Computed values

1. bare, unpassivated (110) RuAl, surface Ru atom (bonded to 6 Al and 4 Ru, and to 3 C and Ru of the adsorbate; 0.4 Å above the adsorbate-free surface's top heavy atom) beside reacted (benzene)(1,3-cyclohexadiene)ruthenium (split into C12H13Ru (on Al and Ru) and H (on Ru)), coverage 1.00 per nm²: r2SCAN+rVV10 (remark: other products may be lower) distance from Ru to the bonded Ru atom of the adsorbate 3.01 Å